Simulation summary

DFT (r2SCAN) gives the (311) surface of C15 TaV2 (space group Fd-3m) (ending in V over Ta) a work function of 4.0 eV.